Calculated properties

| crystal | space group | system | method | remark | result |
|---|---|---|---|---|---|
| δ-PbCsI₃ | - | - | r2SCAN+rVV10 | - | vib. free energy (50 K) 8 meV/atom; vib. free energy (100 K) -5 meV/atom; vib. free energy (200 K) -47 meV/atom; vib. free energy (298 K) -102 meV/atom; vib. free energy (600 K) -313 meV/atom; vib. free energy (1000 K) -654 meV/atom |
| NdZnPO | R-3m | at 300 K | r2SCAN meta-GGA | - | cutoff frequency for 50% of the phonon heat transport in 100 nm grains 79 cm-1; cutoff frequency for 90% of the phonon heat transport in 100 nm grains 141 cm-1 |
| Gd₂CBr | P6₃/mmc, no. 194 | - | r2SCAN meta-GGA | - | vib. free energy (50 K) 33 meV/atom; vib. free energy (100 K) 28 meV/atom; vib. free energy (200 K) 8 meV/atom; vib. free energy (298 K) -23 meV/atom; vib. free energy (600 K) -159 meV/atom; vib. free energy (1000 K) -399 meV/atom |
| chalcopyrite AgInS2 | I-42d | - | r2SCAN meta-GGA | without LO-TO splitting | highest phonon wavenumber at q = 0 (without LO–TO splitting) 324 cm-1 |
| Zn4InGaO7 | P63/mmc | - | r2SCAN meta-GGA | - | axial strain εa (%) at a volume strain of 1% 0.34; per cent change in c-axis length for a unit-cell volume change of 1 per cent 0.33 |
| γ-GaSe | R3m, no. 160 | 3d core orbital of selenium, reference: 2H-NbSe2, in space group 194 | r2SCAN meta-GGA | - | EB measured from E_VBM 54.25 eV; core-level binding energy shift 1.15 eV; initial-state contribution to the core-level shift 0.52 eV; screening contribution to ΔEB 0.63 eV |
| BaSr(SeO3)2 | R-3 | holes | r2SCAN+SOC | - | (PF/τ)_max (300 K) 8.5 ×10¹⁰ W/(m K² s); (PF/τ)_max (600 K) 17 ×10¹⁰ W/(m K² s); (PF/τ)_max (900 K) 20 ×10¹⁰ W/(m K² s) |
| Sr₂Ge₃O₈ | C2/m, no. 12 | holes | r2SCAN+SOC | - | Seebeck coefficient at 300 K and a carrier concentration of 1e+18 cm⁻³ 760 uV/K; Seebeck coefficient at 300 K and a carrier concentration of 1e+19 cm⁻³ 562 uV/K; Seebeck coefficient at 300 K and a carrier concentration of 1e+20 cm⁻³ 365 uV/K; Seebeck coefficient at 300 K and a carrier concentration of 1e+21 cm⁻³ 173 uV/K |
| SnHf₂C MAX phase | P6₃/mmc, no. 194 | - | PBEsol+SOC | - | transition temperature Tc calculated with μ* set to 0.10 0.27 K; transition temperature Tc calculated with μ* set to 0.16 0.00 K |
| B20 PtAl | P213 | holes | r2SCAN+SOC | The undoped crystal's own electrons and holes change the coefficient by 10 μV/K or more up to 10²¹ per cm³ at 300 K, up to 10²¹ at 600 K and up to 10²¹ at 900 K, and the second set's often at heavier doping and lower temperature too. Those values hang on the overlap, and on giving electrons and holes the same relaxation time. HSE06 gives these bands no gap | (PF/τ)_max (300 K) 12 ×10¹⁰ W/(m K² s); (PF/τ)_max (600 K) 33 ×10¹⁰ W/(m K² s); (PF/τ)_max (900 K) 48 ×10¹⁰ W/(m K² s) |
| olivine FeMgSiO₄ | - | at a temperature of 300 K | r2SCAN+U | - | lattice heat conductivity 7.0 W m-1 K-1; lattice contribution to thermal conductivity in the isotopically pure limit 7.1 W m-1 K-1; κph with boundary scattering for 100 nm grains 5.2 W m-1 K-1; phononic thermal diffusivity 2.6 mm²/s; volumetric heat capacity at constant volume 2.69 MJ/(m³ K); anharmonic phonon linewidth as a percentage of phonon frequency (weighted by heat capacity) 1.7 |
| GeO₂N | Pm, no. 6 | - | r2SCAN+rVV10 and r2SCAN | - | elastic tensor component C44 5.9 GPa; elastic tensor component C55 10.8 GPa; elastic tensor component C66 14.3 GPa; elastic tensor component C15 1.4 GPa; elastic tensor component C25 3.3 GPa; elastic tensor component C35 -2.2 GPa |